## wurtzite AlN [P6₃mc, No. 186], Fe-for-Al substitution, charge 0, spin 5/2, about C3v symmetry, nucleus: Al with 4 N at 1.88 to 1.90 Å, 3.12 Å from the atom with the most spin, mean of 9 alike
HSE results
²⁷Al CQ: 1.76 MHz
EFG asymmetry (Vxx − Vyy)/Vzz: 0.41
integrated spin magnetization in the atom's Voronoi volume: 0.010 electrons
s-projected spin magnetization within the atom's PAW sphere: 0.002 electrons
spin-up minus spin-down p occupation in the atom's PAW sphere: 0.003 electrons
Nd↑ − Nd↓ in the atom's PAW sphere: 0.003 electrons

## corundum (Al₂O₃), interstitial Co, charge +2, spin 3/2, about Ci symmetry, nucleus: Al with 6 O at 1.83 to 2.03 Å, 3.7 Å from the atom with the most spin, mean of 2 alike
DD-PBE0 on HSE06 geometries results
²⁷Al CQ: 2.71 MHz
integrated spin magnetization in the atom's Voronoi volume: 0.002 electrons